LAK on r2SCAN geometries gives an O atom (bonded to 2 In and 1 Ga; 2.94 Å from the defect) at an O vacancy holding one H (charge +1; as H on metal; the missing O was bonded to 4 In; nearest metals In at 2.0 Å, In at 2.3 Å, In at 2.5 Å, In at 2.7 Å and In at 3.6 Å) in amorphous In-Ga-Zn oxide (In:Ga:Zn = 2:1:1) (remark: such values missed their lab check; a learned potential made the glass) a quadrupole coupling C_Q of ¹⁷O of 5.50 MHz.
r²SCAN gives an O atom (bonded to 1 In and 2 Ga at 1.82 to 2.10 Å) (the lower in coupling of 2 such) in underdense amorphous InGaZnO4 of density 4.75 g/cm³ (quenched, defect-free, sample ID 4) (remark: such values missed their lab check; a learned potential made the glass) a quadrupole coupling C_Q of ¹⁷O of 3.94 MHz and a field-gradient asymmetry η of 0.55.
HSE06 on r2SCAN geometries predicts that an O atom (bonded to 2 In and 2 Zn; 2.55 Å from the defect) at an O vacancy (charge +2; the missing O was bonded to 2 In, 1 Ga and 1 Zn; nearest metals Ga at 2.3 Å, In at 2.3 Å, In at 2.5 Å, Zn at 2.7 Å and In at 3.6 Å) in amorphous mixed oxide of indium, gallium and zinc in the atomic proportions 4:1:1 (remark: such values missed their lab check; a learned potential made the glass; includes a lasting rearrangement of the glass) has a quadrupole coupling C_Q of ¹⁷O of 2.18 MHz.
HSE06 on r2SCAN geometries predicts that an O atom (bonded to 2 In and 1 Zn; 3.30 Å from the defect) at interstitial H (charge -1; as H on metal; nearest metals Zn at 1.7 Å, In at 1.9 Å, Zn at 2.5 Å, Zn at 3.2 Å and In at 3.3 Å) in In-Zn-O in the amorphous phase (In:Zn at. ratio 1:1) (remark: such values missed their lab check; a learned potential made the glass; usually not the lowest form at this charge) has a quadrupole coupling C_Q of ¹⁷O of 5.81 MHz.